r²SCAN with HSE06 band edges run on Ti on 3C-SiC(110) (remark: this method failed its lab check) finished: n-type Schottky barrier height = 0.15 eV, p-type Schottky barrier height = 2.07 eV [experiment: Ti on SiC (3C): Schottky barrier for electrons = 0.53 eV (n-type, as-deposited contact); Ti on SiC (4H): Schottky barrier for holes = 1.94 eV (1.2e+16 carriers per cm³, 300 K, p-type, I-V)]
r²SCAN+rVV10 with HSE06 band edges run on orthorhombic Al4CO4(110) contacted by rhombohedral PdCoO2(0001) (remark: this method failed a lab check: a barrier's change between two metals on one substrate) finished: n-type Schottky barrier height = 3.42 eV, p-type Schottky barrier height = 1.79 eV
a dielectric-dependent hybrid+SOC run on SrHfO3/BaSnO3 on BaSnO3(001) (remark: this method failed a lab check: barrier for electrons) finished: ΔEc (second layer relative to the first layer) = -3.383 eV
r²SCAN with HSE06 band edges run on Mo2B–InAlP2(001) interface (remark: this method failed its lab check) finished: n-type Schottky barrier height = 0.95 eV, p-type Schottky barrier height = 1.28 eV
r²SCAN+rVV10 run on film of Rh(111) on La-terminated La2SiO5(010) finished: equilibrium interfacial distance d0 = 2.19 Å
r²SCAN+rVV10 with HSE06 band edges run on film of TiN(001) on tetragonal zirconia-type HfO2(101) finished: n-type Schottky barrier height = 1.60 eV [experiment: TiN on HfO2: Schottky barrier for electrons = 2.55 eV (film, thick HfO2 on thin SiO2, zero-field extrapolation, internal photoemission)]
HSE06+SOC run on MgSe/ZnTe0.5Se0.5 interface, (001) orientation, at the in-plane lattice constant of InP finished: ΔEc (second layer relative to the first layer) = -0.134 eV, ΔEv (first layer relative to the second layer) = -1.452 eV, computed band gap of the first layer = 3.524 eV, computed band gap of the second layer = 1.938 eV
r²SCAN+rVV10 with HSE06 band edges run on Fm-3m Ir2P(111) on P-1 Fe3Al2Si3(001) (remark: this method failed a lab check: a barrier's change between two metals on one substrate) finished: n-type Schottky barrier height = 0.84 eV, p-type Schottky barrier height = 0.17 eV
r²SCAN+rVV10 with dielectric-dependent hybrid r²SCAN band edges run on cubic AlP(110) deposited on tetragonal CuGaSe2(110) finished: ΔEv (film relative to the substrate) = -0.91 eV
r²SCAN run on Pd in Ta at 600 K finished: grain boundary segregation free energy = -0.586 eV, strongest segregation energy = -0.404 eV, volume change per dissolved impurity atom = -4.150 Å^3
r²SCAN+rVV10 with HSE06 band edges run on cubic ZnS(110) deposited on orthorhombic BaZnOS(010) finished: ΔEv (film relative to the substrate) = 0.19 eV, ΔEc (film relative to the substrate) = 0.22 eV
r²SCAN with HSE06 band edges run on Ta3B4–AlGaSb2(110) interface (remark: this method failed its lab check) finished: n-type Schottky barrier height = 0.26 eV, p-type Schottky barrier height = 0.58 eV
r²SCAN+rVV10 with HSE06 band edges run on film of Cr(110) on rutile-type TiO2(101) finished: n-type Schottky barrier height = 0.36 eV
r²SCAN run on amorphous Al0.6Si0.4O1.03N0.44 on GaN (remark: a learned potential made the glass) finished: ρ (insulator) = 2.577 g/cm^3, high-frequency dielectric constant of the insulator = 2.729
r²SCAN+rVV10 run on orthorhombic Nb2C(011)/hexagonal MoC(10-10) interface finished: work of separation per unit area = 3.68 J/m^2, smallest cross-interface atomic separation = 1.51 Å, contact potential difference Φ(film) − Φ(substrate) = -1.47 eV
r²SCAN with HSE06 band edges run on Ca5Sb3–CdSe(0001) interface (remark: this method failed its lab check) finished: n-type Schottky barrier height = -0.33 eV, p-type Schottky barrier height = 1.74 eV
r²SCAN+rVV10 with HSE06 band edges run on InSe(0001) (P63/mmc) deposited on rhombohedral MoS2(0001) finished: ΔEv (film relative to the substrate) = 0.02 eV, ΔEc (film relative to the substrate) = -0.27 eV
r²SCAN+rVV10 run on I4/mmm In(001) on Pnma Ca2GeO4(100) (remark: this method failed a lab check: work of separation) finished: work of separation per unit area = 0.68 J/m^2
r²SCAN run on CaRe electrode on a-Al2O3 (remark: a learned potential made the glass; this method failed a lab check: effective work function on HfO₂) finished: effective gate work function φm,eff = 3.266 eV
r²SCAN run on Sn3Ta on amorphous ZrO2 (remark: a learned potential made the glass; this method failed a lab check: effective work function on HfO₂) finished: effective gate work function φm,eff = 4.290 eV
r²SCAN+rVV10 run on cubic TiTc(110)/tetragonal InGaSb2(100) [zincblende (110)] interface (remark: this method failed a lab check: work of separation) finished: work of separation per unit area = 2.62 J/m^2
r²SCAN with hybrid band edges run on a-Ge0.6Zr0.4O2/1L WS2 heterojunction (remark: a learned potential made the glass; this method failed its lab check) finished: ΔEc (insulator relative to the semiconductor) = 1.035 eV, ΔEv (semiconductor relative to the insulator) = 3.21 eV
r²SCAN+rVV10 run on trigonal GeO2(10-10)/orthorhombic ZrO2(210) interface finished: work of separation per unit area = 2.70 J/m^2, smallest cross-interface atomic separation = 1.76 Å, interface dipole barrier = 2.70 eV
HSE06 run on Ge on the shared Ga/In sublattice at the interface of TiN(001) with In0.5Ga0.5As(001), 1.44×10¹⁴ per cm² (remark: the Fermi level reaches a band edge; a coarse k-mesh; an idealized interface; the same calculation in r2SCAN failed its lab check on Si and Ge) finished: dopant-induced shift of the electron Schottky barrier = -0.08 eV
r²SCAN run on Mo2B–AlGaN2(0001) interface finished: specific interfacial energy = 2.50 J/m^2
r²SCAN run on Pt2Ga3–β-Ga2O3(001) interface finished: specific interfacial energy = 1.15 J/m^2
HSE06+SOC run on In0.125Al0.875N/GaN on GaN(10−10) (remark: this method failed a lab check: barrier for holes) finished: ΔEv (first layer relative to the second layer) = -0.403 eV
r²SCAN+rVV10 run on cubic PbF2(110)/orthorhombic PbZrO3(100) interface finished: work of separation per unit area = 0.81 J/m^2, smallest cross-interface atomic separation = 2.14 Å, interface dipole barrier = -0.08 eV
r²SCAN with HSE06 band edges run on VPd3–AlN(000-1) interface (remark: this method failed its lab check) finished: n-type Schottky barrier height = 2.70 eV, p-type Schottky barrier height = 2.91 eV
r²SCAN+rVV10 run on cubic PrPt2(110)/cubic PbSe(110) interface (remark: this method failed a lab check: work of separation) finished: work of separation per unit area = 1.74 J/m^2
r²SCAN+rVV10 run on film of K(110) on TiC(110) finished: equilibrium interfacial distance d0 = 2.40 Å
r²SCAN+rVV10 with HSE06 band edges run on cubic BeS(110) deposited on cubic CdSe(110) finished: ΔEv (film relative to the substrate) = -0.84 eV, ΔEc (film relative to the substrate) = 1.84 eV